solid Al(iPr-guan)3, molecular solid in P$\bar{1}$, primitive cell of 2 formula units, assumed to pack like the corresponding indium compound by rev-vdW-DF2 (remark: this method missed its lab check on differences between like compounds) → zero-point energy change on sublimation -3.2 kJ mol⁻¹